Calculated properties

In2Si2O7 in C2/m, (110) surface | r²SCAN | specific surface energy 1.00 J/m2
Co<sub>2</sub>FeAl in #225, (1 1 0) face | r²SCAN | specific surface energy 2.53 J/m2
GdNi<sub>7</sub>O<sub>12</sub> in #204, (1 0 0) face | r²SCAN | specific surface energy 1.60 J/m2
hexagonal Ni<sub>2</sub>Si, (10-12) face, no spin | r²SCAN | specific surface energy 1.96 J/m2
Ba<sub>2</sub>Ti<sub>5</sub>O<sub>9</sub> in #123, (1 0 1) face | r²SCAN | specific surface energy 1.24 J/m2
L21 Ni<sub>2</sub>TaGa, (2 1 1) face, no spin | r²SCAN | specific surface energy 2.27 J/m2
HfPdAl in #38, (2 1 1) face | r²SCAN | specific surface energy 1.98 J/m2
CaPt<sub>4</sub>Ge<sub>2</sub> in #136, (2 0 1) face | r²SCAN | specific surface energy 1.20 J/m2
MnCo in #221, (2 1 0) face | r²SCAN | specific surface energy 2.39 J/m2
MgCdZn<sub>2</sub>Te<sub>4</sub> in #121, (0 0 1) face | r²SCAN | specific surface energy 0.37 J/m2
Cu<sub>2</sub>CdGeTe<sub>3</sub>Se in #8, (0 1 0) face | r²SCAN | specific surface energy 0.50 J/m2
Ti3Bi in Cmcm, (110) surface | r²SCAN | specific surface energy 0.93 J/m2